Co1 Mg1 Ni1 in Amm2, orthorhombic; r²SCAN; enthalpy of formation: -0.07 eV per atom
As2 O10 Te2 W1 in C2/c, monoclinic; r²SCAN+rVV10; enthalpy of formation: -1.39 eV per atom
Ge1 In1 Te3 in P-31m, trigonal; optB86b-vdW; enthalpy of formation: -0.17 eV per atom
LaRuGa2 in Pnma; r²SCAN+rVV10; enthalpy of formation: -0.64 eV per atom
MgZrAl2 in P4/mmm; r²SCAN; enthalpy of formation: -0.40 eV per atom
ordered Mg1.5Hg0.5Au in P4/mmm, tetragonal; r²SCAN; enthalpy of formation: -0.49 eV per atom
Al5 Li1 in P6/mmm, hexagonal; r²SCAN+rVV10; enthalpy of formation: 0.10 eV per atom
Bi4 Th1 Y3 in Cmmm, orthorhombic; r²SCAN+rVV10; enthalpy of formation: -1.05 eV per atom